PBEsol on HSE06 geometries predicts that N in an interstitial position in ordered Hf0.5Zr0.5O2 (#7) (polar orthorhombic phase, Hf and Zr in alternate (001) planes, charge 0, spin 1/2, about C1 symmetry, nucleus: Zr with 7 O at 2.03 to 2.27 Å, 4.58 Å from the atom with the most spin) (remark: the isotropic part is numerically unsure by about 3 MHz; the isotropic part lacks core polarization) has an isotropic ⁹¹Zr HFCC of -7.11 MHz.